| formula | space group | case | functional | remark | result |
|---|---|---|---|---|---|
| regular In-O bond near the interface of Al2O3 on In-terminated InP(001) | - | 0.5 Å into the amorphous Al2O3 from interface 1, the upper cation-terminated (001) face of InP against Al2O3, total charge 0, reaction: In-O + H2 → In-H + H-O | r²SCAN | one path at one site in one model; the bonds that change differ from those named; may include a change elsewhere in the stack; not checked against measurements | forward barrier 0.28 eV |
| α-cristobalite SiO2(101) with 4.9 single silanols per nm² | - | band of the symmetric Al-O stretch of OH bonded to Al (mixed with the Al-O stretch of O bonded to Al and Si; bend of OH bonded to Al; one mode per cell) at the reacting site before the step Al-O-H* + Hf(NMe2)4 → Al-O-Hf(NMe2)3* + HNMe2 (earlier: AlMe3 monomer binds at O-H and loses Me as CH4, then H2O replaces the grafted group's Me with OH, releasing CH4 (twice)), 1.6 nm² cell | r2SCAN+rVV10 | such values missed their lab check in r2SCAN+rVV10; less sure, as it couples to atoms that were held | harmonic wavenumber 793 cm-1; harmonic wavenumber with D in place of H 770 cm-1 |
| third transition state, OH⁻(aq) cleavage of Si-Si in Si(OH)3-SiF3 (cluster model of Si) | - | 3 further explicit waters, etchant at 1 mol/L, associative path; at this point: 2 H transfers | ωB97M-V/SMD//B3LYP-D4 | - | intrinsic atomic orbital charge on the central Si 1.89 e; intrinsic atomic orbital charge on the leaving Si 1.04 e |
| aqueous scission of the Si-Si bond in SiH(OH)-Si by water, assisted by H3PO4, on the edge of a 10-atom silicon cage terminated with H, a cluster model of Si (100) | - | 3 further explicit waters, etchant at 1 mol/L, associative path | ωB97M-V/C-PCM//B3LYP-D4 | this method missed its lab check; in ωB97M-V/SMD it lies below a neighboring minimum, so is no barrier from that side | Gibbs energy of the first transition state relative to the separated reactants (Si-O forms and 2 H transfers, 25 °C) 96.2 kJ/mol |
| amorphous In-Ga-Zn oxide (In:Ga:Zn = 2:1:2) | - | O atom (bonded to 2 In and 2 Zn; 2.36 Å from the defect) at an O vacancy (charge +2; the missing O was bonded to 2 In, 1 Ga and 1 Zn; nearest metals Ga at 1.6 Å, Zn at 1.9 Å, In at 2.5 Å, In at 2.7 Å and In at 3.3 Å) | HSE06 on r2SCAN geometries | such values missed their lab check; a learned potential made the glass; includes a lasting rearrangement of the glass | quadrupole coupling C_Q of ¹⁷O -3.29 MHz |
| single Cl atom inserted into amorphous TiN | - | mean over cells, without zero-point energy | RPBE on rescaled r2SCAN geometries | not checked against measurements; one hop may have a higher saddle; an unconverged hop may be higher; the chain of hops may not join up in DFT; for H in metallic glasses such barriers are mostly above the measured ones; a learned potential made the glass | activation energy of permeation (per atom, from Cl2 gas) 2.58 eV |
| ordered Mg0.5Zn0.5O | Pmc21 | C-for-O substitution (CO), an ordered alloy, on the 2a site with 2 Mg + 2 Zn neighbours at a mean 1.98 Å | r²SCAN | - | distance from the C atom to its nearest neighbour, Zn (charge 0) 1.95 Å; displacement of the C atom from the lattice site (charge 0) 0.19 Å |
| amorphous In-Ga-Zn-O (In:Ga:Zn = 10:1:1) | - | In atom (bonded to 5 O at 2.09 to 2.26 Å), defect-free, quenched sample 7 | r²SCAN | such values missed their lab check, which had only other elements; a learned potential made the glass | quadrupole coupling C_Q of ¹¹⁵In 199 MHz; field-gradient asymmetry η 0.83 |
| Mg at the Cu(111)/C-terminated 3C-SiC(-1-1-1) coincidence interface | - | one solute atom per 0.72 nm², matched at 13:9 surface cells, rotated by 13.9°, SiC strained by -1.4% and -1.4% | RPBE | the same calculation in r2SCAN missed its lab check; an idealized interface, with no sites tried inside the SiC; includes a transfer of charge that parted faces wouldn't have | Rice-Wang change in the work of separation per solute atom (negative if embrittling) (solute on the SiC fracture surface) -0.77 eV |
| GaSb (110) surface, otherwise clean | - | reaction C2H5* + H* → C2H6(g) (recombinative desorption) at two bonded surface atoms (Ga-C2H5 and Sb-H), 1.58 nm² cell | HSE06-D3(BJ)//r2SCAN+rVV10 | r2SCAN+rVV10 missed its lab check on barriers | activation barrier 1.36 eV; reverse barrier (from the adsorbed products) 1.92 eV |
| reaction Mo(CH2CHCH2)Cp(CO)2* → Mo(CH2CHCH2)(CO)2* + (Cp)* on Mo(111) | - | - | rev-vdW-DF2 | this method missed its lab check; the barrier may be far too high, as the path may not begin at the reactant's lowest pose; only an estimate, as no saddle converged | activation barrier from the adsorbed reactant 1.32 eV; energy of the transition state relative to the gas-phase reactant -3.58 eV |
| Cl transfer to the surface (AlCl3* → AlCl2* + Cl*) on the Al-terminated Al3Ta(110) slab with a preadsorbed I layer of 5.7 atoms nm⁻² | - | 1.4 nm² cell | harmonic transition-state theory on rev-vdW-DF2 | this method missed its lab check on clean surfaces' barriers; may be too fast, as any rise to the separated fragments isn't counted | log10 of the forward rate constant in s⁻¹ (200 °C) 6.1; log10 of the forward rate constant in s⁻¹ (300 °C) 7.2; log10 of the forward rate constant in s⁻¹ (400 °C) 7.9 |
| α-Al2O3 | R-3c | Na on Al's site, charge +1, spin 3/2, about C3 symmetry, nucleus: Al with 6 O at 1.83 to 2.00 Å, 1.86 Å from the atom with the most spin, mean of 3 alike | HSE | the ground state is unsure; the isotropic part lacks core polarization | isotropic ²⁷Al hyperfine coupling a -5.52 MHz; axial ²⁷Al hyperfine coupling b (A∥ = a + 2b) 0.32 MHz |
| gaseous AlMe2(OEt) | - | name: ethoxodimethylaluminium | binary-encounter-Bethe (BEB) theory on G0W0 levels//ωB97X-D3(BJ) | not checked against measurements | total electron-impact ionization cross section at 12 eV 0.472 Å²; total electron-impact ionization cross section at 15 eV 2.13 Å²; total electron-impact ionization cross section at 20 eV 6.13 Å²; total electron-impact ionization cross section at 30 eV 11.8 Å²; total electron-impact ionization cross section at 50 eV 16.3 Å²; total electron-impact ionization cross section at 70 eV 17.2 Å² |
| zinc-blende InP | - | Re-for-In substitution (ReIn), net spin 2 μB at charge +2 and 1 μB at charge +1 | HSE | such energies were too low in their lab check | vertical emission energy if radiative (electron capture at charge +2) 1.03 eV; vertical photoionization energy (electron release from charge +1) 1.25 eV; vertical emission energy if radiative (hole capture at charge +1) 0.10 eV; vertical photoionization energy (hole release from charge +2) 0.32 eV |
| otherwise H-covered Si(001)-2×1 | - | band of the rock of GeH3 bonded to Ge (2 modes per cell) at the reacting site after the step Ge2H6(g) → Ge2H5* + H* (at the two atoms of one dimer (bare Ge and bare Ge)), 2.4 nm² cell | GGA-PBEsol | not checked against measurements; the product may have lower forms; rough, from few k-points | infrared intensity (per cell, summed over both in-plane directions) 33 km/mol |
| reaction 11/3 AlH3(N(CH3)3)(g) + 1/2 [NiCl2]2(g) → NiAl3(s) + 2/3 AlCl3(g) + 11/3 N(CH3)3(g) + 11/2 H2(g) | - | - | ωB97M(2) with measured sublimation enthalpies and rev-vdW-DF2's formation energy of the solid | the same calculation in ωB97M-V missed its lab check | reaction enthalpy at 298 K -3.47 eV |
| fluorine-terminated m-ZrO2(-111) with a F surface density of 18.0 nm⁻² | - | reaction Zr* + 4 F* + 4 CH3COOH(g) → Zr vacancy + Zr(CH3COO)4(g) + 4 HF(g) at a top Zr atom (originally bonded to 6 F; already out on the surface, 6.4 Å from its lattice site), in a rebuilt form of the surface, 1.33 nm² cell | rev-vdW-DF2//r2SCAN+rVV10 | r2SCAN+rVV10 missed its lab check on which materials etch; the surface has many rebuilt forms, and lower ones may exist; the surface is metastable, as it has a lower form | overall reaction energy per atom removed 2.67 eV |
| a single N adatom on Os(0001) | - | - | r2SCAN+rVV10 | - | distance to the nearest Os atom (at the easiest hop's saddle) 1.88 Å; height above the clean surface's outermost atom (at the easiest hop's saddle) 1.27 Å; Bader charge (at the easiest hop's saddle) -0.93 e; magnitude of its Hirshfeld spin moment (at the easiest hop's saddle) 0.00 μB |
| aqueous complexation of [Au(C3H3O4)(OH)(H2O)2]⁺ by C3H2O4²⁻ yielding [Au(C3H2O4)2]⁻ + 3 H2O | - | ligand, in any protonation state: malonate | r2SCAN-D4/SMD//B3LYP-D4 with 12 explicit outer waters | the same calculation in ωB97M-V/SMD missed its lab check; the method's mean absolute error on like measurements is 2.9 log units | log10 of the binding constant at 25 °C 6.1 |
| reaction AlH(Me-amd)* → AlH* + Me-amd* on Al-terminated NiAl(100) | - | Me-amd: N,N'-dimethylacetamidinate | rev-vdW-DF2 | this method puts whole depositions too far uphill | reaction energy (each species adsorbed separately) -0.22 eV |
| tetragonal PbTiO3 | P4mm | K on Pb's site, with the pure elements as reservoirs | rev-vdW-DF2 with HSE06 band edges | not checked against measurements | formation energy with Fermi level in mid gap -1.48 eV; most stable charge with Fermi level in mid gap -1 e |
| RuSi | Pm-3m | in tension along [221], other stresses relaxed | RPBE | - | true tensile stress (at 1% tensile strain) 1.90 GPa; true tensile stress (at 2.5% tensile strain) 4.75 GPa; true tensile stress (at 5% tensile strain) 9.06 GPa |
| clean wurtzite ZnO(10-10) | - | surface Zn atom (bonded to 3 O, and to F of the adsorbate; 1.0 Å below the adsorbate-free surface's top heavy atom; Zn-O 1.86 to 1.96 Å, Zn-adsorbate F 2.01 Å; one of 3 alike) beside the adsorbed product of the step WF5* → WF4* + F* (earlier: WF6 dissociates at its bond to F), coverage 0.75 per nm² | PBEsol ΔSCF on r2SCAN+rVV10 geometries | its lab check passed, but had no case like this; the product may have lower forms | core-level Zn 2p3/2 binding-energy shift (relative to the substrate's own line) 0.16 eV |